Calculated properties

Compound  Space group  System  Functional  Average bond length from Co to its 12 closest atoms [angstrom]
Co3Ni3Cu2  Pmn21  2 + 2 superlattice  PBEsol  2.467